Task: estimate the HSE result for the (110) surface of Y4IrAg3 (P4/mmm) (12.4 Å film).
Answer: work function 3.37 eV

Q: What does GGA-PBEsol give for La2PdIn2(010) surface (No. 12) (film thickness 4.0 Å)?
A: The work function is 3.46 eV.

Task: estimate the GGA-PBEsol result for the (010) surface of Fe2PtNi4 (Cm) (3.9 Å film).
Answer: work function 4.67 eV

Q: What does optB88-vdW give for Co4Pd(10-11) surface (No. 166) (film thickness 4.4 Å)?
A: The work function is 4.55 eV.

Q: What does r²SCAN give for TiVO4(110) surface (No. 51) (film thickness 6.6 Å)?
A: The work function is 5.36 eV.

Task: estimate the r²SCAN result for W6Mo(110) surface (No. 12) (film thickness 8.7 Å).
Answer: work function 4.59 eV

Q: What does GGA-PBEsol give for the (110) surface of Ta8Sn (I4/mmm) (13.9 Å film)?
A: The work function is 4.92 eV.

Q: What does HSE give for the (11-20) surface of CaLa2P (R-3m) (6.0 Å film)?
A: The work function is 2.65 eV.

Task: estimate the r²SCAN result for ReB2-type tungsten diboride(10-10) surface (No. 194) (film thickness 10.1 Å) (remark: doubtful).
Answer: work function 4.34 eV

Q: What does r²SCAN give for a (110) film of TiMoC (about 8 Å thick, with Zr for the outermost Ti)?
A: The work function is 2.98 eV.

Q: What does LDA give for an ultrathin sheet of HfSTe (No. 156) (2-layer) (remark: doubtful)?
A: The work function is 4.89 eV.

Q: What does r²SCAN give for Pd6BBi2(111) surface (No. 225) (film thickness 9.6 Å)?
A: The work function is 4.51 eV.